Calculated properties

| Crystal | Space group | Theory | Remark | Magnetic moment [μB/atom] |
|---|---|---|---|---|
| CdCePd | P-62m | DFT (PBEsol) | doubtful | 0.19 |